First-principles data

[DFT-PBEsol] SbFeS3 in R3c, rhombohedral: D_calc = 5.223 g/cm³, avg. NN distance r_NN = 2.305 angstrom, a = 6.278 angstrom, unit-cell parameter c = 15.30 angstrom, ⟨d⟩ from the S site to its 3 NNs = 2.403 angstrom
[MACE-MPA-0 (machine-learned potential)] W2MoO9 in Cmmm, orthorhombic, +1.5% biaxial strain in the (100) plane: atomic volume = 16.0 Å³/atom
[DFT (r2SCAN)] Ti2ZrMoC4 in C2/m, monoclinic, +2.25% biaxial strain in the (001) plane, other dimensions held: avg. NN distance r_NN = 2.195 angstrom, shortest center-to-vertex distance in the C coordination polyhedron = 2.159 angstrom, largest C–ligand distance in the first coordination shell = 2.311 angstrom
[CHGNet 0.3.0 (machine-learned potential)] LaCrGe3 in P63/mmc, hexagonal, -3% biaxial strain in the (0001) plane, other dimensions held: energy relative to the unstrained structure = 18.80 meV per atom, mean biaxial stress (tension positive) = -5.874 GPa
[PET-OMAD-S (machine-learned potential)] Ru4GeSi3 in R3, rhombohedral: lowest zone-center optical phonon frequency (negative if imaginary) = 132.8 cm⁻¹
[PET-OMat-S (machine-learned potential)] In2SbAs in P-4m2, tetragonal: E_f = -0.16 eV/atom
[GLLB-SC] wurtzite MgSe: hole effective mass m_h* harmonically averaged over directions = 0.675 mₑ
[rev-vdW-DF2] NbSiC2 in P3m1, trigonal (remark: doubtful: it includes the strain energy of another functional's geometry): E_f = 0.01 eV/atom
[DFT-PBEsol] HfZr5N6 in C2/m, monoclinic, -0.75% biaxial strain in the (010) plane: DOS near E_F (about ±0.4 eV) = 0.307 states/eV per atom, energy relative to the unstrained structure = 2.279 meV per atom, mean biaxial stress (tension positive) = -3.972 GPa
[DFT (LDA)] BaPbZr2O6 in P4/mmm, +0.5% biaxial strain in the (001) plane: atomic volume = 14.2 Å³/atom
[SevenNet-0 (machine-learned potential)] Pt2ReGa in Fm-3m: lowest zone-center optical phonon frequency (negative if imaginary) = 28.45 cm⁻¹
[DFT (r2SCAN)] CaVAsO6 in Cm, monoclinic, +1% biaxial strain in the (001) plane: a = 10.46 angstrom, lattice parameter b = 3.746 angstrom, unit-cell parameter c = 6.843 angstrom, D_calc = 3.342 g/cm³, avg. NN distance r_NN = 1.765 angstrom, shortest center-to-vertex distance in the O coordination polyhedron = 1.625 angstrom